DFT results

TASK predicts that an O vacancy with 2 La in place of 2 Hf beside it near the interface of amorphous HfO2 on amorphous SiO2 (5.5 Å into the amorphous HfO2 from interface 1) (remark: one site in one model; shallow levels aren't counted; includes a wider rearrangement of the stack) has an equilibrium trap charge state with EF at Ev of a-HfO2 of 0.00 e and a q(EF = E_CBM), a-HfO2 of -2 e.